Simulation summary

Q: What does rev-vdW-DF2 give for Ru(cymene) adsorbed on Ru(0001) (cymene: p-cymene)?
A: The minimum Ru-Ru bond length between adsorbate and surface is 2.47 angstrom, the longest Ru-C bond length in the adsorbate is 2.33 angstrom and the longest C-C bond length in the adsorbate is 1.54 angstrom.